Computed values

Calculations on an O atom (bonded to 2 In and 2 Zn; 3.36 Å from the defect) at an O vacancy holding one H (charge +1; as H on metal; the missing O was bonded to 1 In, 1 Ga and 1 Zn; nearest metals Ga at 1.6 Å, Zn at 2.1 Å, In at 2.5 Å, Zn at 3.0 Å and In at 3.6 Å) in reduced-density amorphous InGaZnO$_{4}$ (ρ = 5.24 g cm⁻³) with HSE06 on r2SCAN geometries (remark: such values missed their lab check; a learned potential made the glass) yield a ¹⁷O QCC (C_Q) of -3.53 MHz.